First-principles data

subsurface O interstitial at the Si-terminated C54 TiSi2(111) surface, axes a < b < c, the most weakly bound atom of an adsorbed layer of 10.3 O atoms/nm² (7 per cell), with the others left on the surface, most stable site up to 2.15 Å deep
functional: BEEF-vdW on rescaled rev-vdW-DF2 geometries
remark: the same calculation in rev-vdW-DF2 missed its lab check on pure metals; the clean surface is partly reconstructed; metastable, as a structure with another adatom moved lies lower; reference state: metastable, as a structure with one of the layer's atoms under the surface lies lower
energy relative to adsorbed O: 0.78 eV

dissociative ionization of gaseous GeH(NH2)3 into Ge(NH2)3 + H⁺ + 2 e⁻ by electron impact
functional: B2GP-PLYP-D3(BJ)//ωB97X-D3(BJ)
remark: not checked against measurements
thermodynamic threshold energy at 0 K: 16.96 eV